Simulation summary

- CrLiP2S6 (C2/c): HSE06 hybrid DFT calculated monolayer bandgap Eg 3.32 eV
- TaS2 (P63/mmc), layer: kind 2 of 2: HSE06 hybrid DFT calculated monolayer bandgap Eg 0.58 eV
- YbYCl6 (C2): HSE06 hybrid DFT calculated monolayer bandgap Eg 3.85 eV
- C16H6CoN10 (P21/c): HSE06 hybrid DFT calculated monolayer bandgap Eg 3.39 eV
- MgPb2I6 (C2/m): HSE06 hybrid DFT calculated monolayer bandgap Eg 3.38 eV
- Cr2XeF10 (P-1): r2SCAN+U+rVV10 calculated monolayer bandgap Eg 0.78 eV, calculated minimum spin-conserving direct band gap of the monolayer 0.78 eV, calculated Eg (monolayer, with SOC) 0.78 eV
- MnAg2P2S6 (C2/c): HSE06 hybrid DFT calculated monolayer bandgap Eg 3.29 eV
- PtSeO3 (C2/m): HSE06 hybrid DFT calculated monolayer bandgap Eg 1.57 eV
- In2Sn2Se5 (C2/m): r2SCAN+rVV10 calculated monolayer bandgap Eg 0.64 eV, calculated smallest direct gap of the isolated layer 0.76 eV, calculated Eg (monolayer, with SOC) 0.63 eV
- TlH2SI (Pmma): HSE06 hybrid DFT calculated monolayer bandgap Eg 3.19 eV
- CuSbSe2 (R3m): r2SCAN+rVV10 calculated monolayer bandgap Eg 0.00 eV
- Al2Mg2Se3S2 (P-3m1): r2SCAN+rVV10 calculated monolayer bandgap Eg 2.12 eV, calculated smallest direct gap of the isolated layer 2.22 eV
- PdSe2 (Pbca): HSE06 hybrid DFT calculated monolayer bandgap Eg 2.27 eV
- CmHCl2 (R3m): HSE06 hybrid DFT calculated monolayer bandgap Eg 5.23 eV
- PaCu2Li2Te4 (C2/m): HSE06 hybrid DFT calculated monolayer bandgap Eg 0.73 eV
- MgPSe2S (C2/m): HSE06 hybrid DFT calculated monolayer bandgap Eg 3.27 eV
- ZrSiTe4 (Cmc21): HSE06 hybrid DFT calculated monolayer bandgap Eg 1.29 eV
- NaCsO (P4/nmm): r2SCAN+rVV10 (remark: The free layer's ionisation energy lies outside the usual range, so it may be wrong) calculated monolayer bandgap Eg 0.80 eV, calculated smallest direct gap of the isolated layer 0.80 eV
- AlSiSe3 (P-31m): HSE06 hybrid DFT calculated monolayer bandgap Eg 3.17 eV
- HfMn2Se6 (C2/m): HSE06 hybrid DFT calculated monolayer bandgap Eg 0.44 eV
- Mo2ZrO8 (P-3m1): r2SCAN+rVV10 calculated monolayer bandgap Eg 3.75 eV, calculated smallest direct gap of the isolated layer 3.85 eV
- SnZrF6 (Cmme): HSE06 hybrid DFT calculated monolayer bandgap Eg 6.14 eV
- NiTl2I4Br2 (C2/m): HSE06 hybrid DFT calculated monolayer bandgap Eg 0.38 eV
- NiO2 (P-3m1): r2SCAN+U+rVV10 calculated monolayer bandgap Eg 2.19 eV, calculated smallest direct gap of the isolated layer 2.30 eV
- GeP (P-3m1): HSE06 hybrid DFT calculated monolayer bandgap Eg 2.07 eV
- PtCoTe4 (C2/m): r2SCAN+rVV10 calculated monolayer bandgap Eg 0.00 eV
- SbAs (C2/m): r2SCAN+rVV10 calculated monolayer bandgap Eg 0.62 eV, calculated smallest direct gap of the isolated layer 0.82 eV, calculated Eg (monolayer, with SOC) 0.60 eV
- SnGe2TeSe2 (Cmc21): r2SCAN+rVV10 calculated monolayer bandgap Eg 0.89 eV, calculated smallest direct gap of the isolated layer 0.95 eV, calculated Eg (monolayer, with SOC) 0.83 eV
- Ba2SrIr (Cmcm): r2SCAN+rVV10 calculated monolayer bandgap Eg 0.00 eV
- Nb3TeCl7 (P-3m1): r2SCAN+rVV10 calculated monolayer bandgap Eg 0.98 eV, calculated Eg (monolayer, with SOC) 0.98 eV
- CoI2 (P-3m1): HSE06 hybrid DFT calculated monolayer bandgap Eg 2.69 eV
- Cu2CrSe4 (I-42m): HSE06 hybrid DFT calculated monolayer bandgap Eg 0.97 eV